Computed values

rev-vdW-DF2 predicts that scission of surface-bound CHC(C)O into surface-bound CCO and CH on the Al/Ru termination of RuAl(110) (remark: this method missed its lab check) has an energy barrier for the surface reaction from the adsorbed initial state of 0.13 eV.